{"compound": "BrCoF", "space_group": "P2₁/m", "method": "r²SCAN", "highest spin moment of any atom [Bohr magnetons]": 2.610}
{"compound": "CuMoO₄-III", "space_group": "P-1", "system": "under biaxial strain of -3% in the (010) plane", "method": "r²SCAN", "remark": "not the ground state; doubtful: two programs disagree under PBEsol", "highest spin moment of any atom [Bohr magnetons]": 0.685, "strain energy per atom [meV/atom]": 13.45, "average in-plane stress (tensile positive) [GPa]": -6.696}
{"compound": "AlBiFeLaO₆", "space_group": "R3", "method": "PBEsol+SOC", "remark": "not the ground state", "highest spin moment of any atom [Bohr magnetons]": 3.956, "largest magnitude of the atomic orbital moment μ_L [Bohr magnetons]": 0.019}
{"compound": "F₃GaV", "space_group": "Pm-3m", "method": "HSE06", "remark": "doubtful: the result may have an error that comes from the set-up or the analysis", "highest spin moment of any atom [Bohr magnetons]": 2.422}